Calculations on the oxygen-transfer redox reaction IrH(PF3)3(g) + N2O(g) → IrH(O)(PF3)3(g) + N2(g) with PBE0-D3(BJ)//ωB97X-D3(BJ) (remark: the same calculation in ωB97M-V missed its lab check on activation energies; strong spin-orbit coupling is left out; a far lower saddle may exist) yield an enthalpic barrier at 298 K from infinitely separated reactants along the singlet reaction path of 164.3 kJ mol⁻¹.